At the Boltzmann equation in r2SCAN+rVV10 level, MgSnP2 in I-42d shows a coherence fraction κ$_{C}$/(κ$_{P}$ + κ$_{C}$) at 300 K from r2SCAN BTE calculations of 0.72 %, a ratio of maximum to minimum directional lattice thermal conductivity at 300 K from the Boltzmann transport equation with the r2SCAN functional of 1.13, a smallest principal value of the lattice thermal conductivity tensor at 300 K from the Boltzmann transport equation with r²SCAN of 17.90 W m-1 K-1, a r2SCAN BTE mode-averaged phonon linewidth normalized by frequency at 300 K of 0.75 % and a Tr(κ$_{L}$)/3 at 300 K from DFT (r2SCAN) and the Boltzmann transport equation of 18.70 W m-1 K-1.
According to a model fitted to full electron-phonon transport (PBEsol, on bands fitted to HSE06's, with spin-orbit coupling), Bi$_{2}$OSe$_{2}$ in P4/nmm has a peak directionally averaged thermoelectric power factor for electrons, predicted by a model fit to full matrix elements of 31 μW/(cm K²).
According to r2SCAN, MnFe$_{2}$Co$_{3}$ in P4/mmm has a largest site-resolved magnetic moment of 3.34 μB, a saturation magnetisation μ_0M_s of 2.37 T, an absolute value of the spin polarization at E$_{F}$ of 80 % and an E(lowest non-FM order) − E(FM) of 183 meV per magnetic atom.
At the r2SCAN level, Mn$_{3}$Ir$_{5}$(021) surface in Cmmm shows a γ$_{surf}$ of 2.6 J m⁻².